DFT results

IrTe2 in P-3m1 was studied in rev-vdW-DF2, where its magnetic moment per atom equals 0.00 μ_B/atom.

BaScSb in P4/nmm, tetragonal was studied in r²SCAN+rVV10, where its magnetic moment per atom equals 0.64 μ_B/atom.

Ga2Sb2Te5 in P-3m1, trigonal was studied in r²SCAN+rVV10, where its magnetic moment per atom equals 0.00 μ_B/atom.

Ga5As5H5I2BrCl2 in Pmn21, orthorhombic was studied in HSE06+D3, where its magnetic moment per atom equals 0.00 μ_B/atom.

LiBiTe2 in R-3m, rhombohedral was studied in DFT-HSE06, where its magnetic moment per atom equals 0.00 μ_B/atom.

Fe4AlSi3 in Im-3m, cubic was studied in DFT-r2SCAN, where its magnetic moment per atom equals 0.00 μ_B/atom.

YSbO4 in P-1 was studied in DFT-r2SCAN, where its magnetic moment per atom equals 0.00 μ_B/atom.

AgGaAl4 in R-3m, rhombohedral was studied in revTPSS, where its magnetic moment per atom equals 0.00 μ_B/atom.

Within r²SCAN+rVV10, zirconium nitride in P63/mmc, hexagonal is found to have a magnetic moment per atom of 0.00 μ_B/atom.

Within HSEsol, Mg3Te2Se in Cc, monoclinic is found to have a magnetic moment per atom of 0.00 μ_B/atom.

Within DFT-HSE06, ScBN2 in R-3m, rhombohedral is found to have a magnetic moment per atom of 0.00 μ_B/atom.

Within DFT-r2SCAN, CaDyTiNbO4N2 in P21 (remark: 4f moments left out) is found to have a magnetic moment per atom of 0.00 μ_B/atom.

Within DFT-r2SCAN, BePdO2 in P42/mmc, tetragonal is found to have a magnetic moment per atom of 0.00 μ_B/atom.

Within DFT-r2SCAN, AgAsSe in Pnma, orthorhombic is found to have a magnetic moment per atom of 0.00 μ_B/atom.

Within DFT-r2SCAN, MgHf3B8 in P6/mmm, hexagonal is found to have a magnetic moment per atom of 0.00 μ_B/atom.

Within DFT-r2SCAN, Mg2HfTi2C2O3 in R-3m is found to have a magnetic moment per atom of 0.00 μ_B/atom.

Ge4As2Te7 in R3m, rhombohedral was studied in r²SCAN+rVV10, where its magnetic moment per atom equals 0.00 μ_B/atom.

verbeekite (palladium diselenide) was studied in DFT-HSE06, where its magnetic moment per atom equals 0.00 μ_B/atom.

Within r²SCAN+rVV10, CdZnW2N4 in P-3m1 is found to have a magnetic moment per atom of 0.00 μ_B/atom.

barium disilicide in I41/amd, tetragonal was studied in DFT-r2SCAN, where its magnetic moment per atom equals 0.00 μ_B/atom.

Within DFT-r2SCAN, Hg3FeS4 in Pmm2, orthorhombic is found to have a magnetic moment per atom of 0.00 μ_B/atom.

Within r²SCAN+rVV10, C15 TaV2 in Fd-3m is found to have a magnetic moment per atom of 0.00 μ_B/atom.

Within rev-vdW-DF2, Sr3W2O3N4 in Fmm2, orthorhombic is found to have a magnetic moment per atom of 0.00 μ_B/atom.

Pd19Pt2Au6O30 in Cmmm, orthorhombic was studied in DFT-r2SCAN, where its magnetic moment per atom equals 0.00 μ_B/atom.

TiMnB4 in P6/mmm, hexagonal was studied in DFT-r2SCAN, where its magnetic moment per atom equals 0.00 μ_B/atom.

Within DFT-r2SCAN, Ba3Gd4O9 in R32, rhombohedral (remark: the magnetic order is undecided) is found to have a magnetic moment per atom of 0.00 μ_B/atom.

Within DFT-r2SCAN, Ca5SnBr4 in I4/m, tetragonal is found to have a magnetic moment per atom of 0.00 μ_B/atom.

Co4Pt5 in I4/mmm, tetragonal was studied in DFT-r2SCAN, where its magnetic moment per atom equals 1.12 μ_B/atom.

Within DFT-r2SCAN, MgTaVPt3Ge3 in Cm is found to have a magnetic moment per atom of 0.00 μ_B/atom.

Yb4Bi3 in I-43d, cubic was studied in DFT-PBEsol, where its magnetic moment per atom equals 0.00 μ_B/atom.

Within DFT-r2SCAN, CaGa2O4 in Fd-3m is found to have a magnetic moment per atom of 0.00 μ_B/atom.

Within DFT-PBEsol, Na2Zn17 in R-3m is found to have a magnetic moment per atom of 0.00 μ_B/atom.